First-principles data

## Ca$_{2}$Zn$_{3}$Ga$_{4}$Si (space group No. 115)
r2SCAN meta-GGA results
closest Zn–Ga contact distance: 2.44 Å
closest Ga–Si contact distance: 2.56 Å
closest Ca–Zn contact distance: 3.15 Å

## Ti6CuAl3 (space group P21/m)
r2SCAN meta-GGA results
closest Ti–Cu contact distance: 2.64 Å
closest Ti–Al contact distance: 2.76 Å

## Ca$_{2}$MgRu$_{2}$ (space group No. 71)
r2SCAN meta-GGA results
shortest Ru–Ru distance: 2.39 Å
closest Mg–Ru contact distance: 2.67 Å
closest Ca–Ru contact distance: 3.09 Å

## GaGePo (space group No. 166)
r2SCAN+rVV10 results
closest Ga–Ge contact distance: 2.43 Å
closest Ga–Po contact distance: 2.74 Å